Cd₄Pd₁₃La₆ (space group Im3̄m)
functional: DFT (r2SCAN)
electrons per atom (filled shells, Cd 4d): 9.9
band centre from the Fermi level (filled shells, Cd 4d): -9.15 eV

PbAg₂K₂F₆ (space group C2/m)
functional: DFT (r2SCAN)
hole mass (at 11° from the normal to the ab plane): 1.3 m_e
hole mass (at 11° from a): 6.0 m_e
hole mass (along b): 8.8 m_e